{"compound": "ZrTiSi2", "space_group": "Pmc21", "method": "r2SCAN", "ΔEf [eV/atom]": -0.85}
{"compound": "zinc cadmium telluride (ZnCdTe2)", "space_group": "Pmc2_1", "method": "r2SCAN", "ΔEf [eV/atom]": -0.55}
{"compound": "NaHSeO4", "space_group": "I-4", "experiment": "NaHSeO4 (phase not stated): formation enthalpy = -822.23 kJ/mol (single crystal, 298.15 K, solution calorimetry)", "method": "LDA", "remark": "doubtful: it includes the strain energy of another functional's geometry", "ΔEf [eV/atom]": -1.01}
{"compound": "Cu5SnSi", "space_group": "P4/mmm", "method": "r2SCAN+SOC", "ΔEf [eV/atom]": 0.03}
{"compound": "iron platinum nickel nitride (FePtNi2N)", "space_group": "P4/mmm", "method": "PBEsol", "remark": "not the ground state", "ΔEf [eV/atom]": -0.12}
{"compound": "CuIn3Sb2Te2", "space_group": "P-4m2", "method": "r2SCAN", "ΔEf [eV/atom]": -0.29}
{"compound": "rubidium potassium zinc antimonide (RbKZn2Sb2)", "space_group": "P-3m1", "method": "PET-OMAD-S (machine-learned potential)", "ΔEf [eV/atom]": -0.37}
{"compound": "Mg2RuIn2Ga intermetallic", "space_group": "C2/m", "method": "OFR2", "ΔEf [eV/atom]": -0.08}
{"compound": "TaRhRu intermetallic", "space_group": "P6_3/mmc", "method": "WC", "remark": "doubtful: it includes the strain energy of another functional's geometry", "ΔEf [eV/atom]": -0.34}
{"compound": "Hg4Be2TeSe5", "space_group": "Cm", "method": "r2SCAN", "ΔEf [eV/atom]": -0.42}
{"compound": "TaPt6Al intermetallic", "space_group": "P4/mmm", "method": "PBEsol", "ΔEf [eV/atom]": -0.74}
{"compound": "magnesium scandium tungsten oxide (Mg2ScWO6)", "space_group": "R3", "method": "PBEsol", "ΔEf [eV/atom]": -2.70}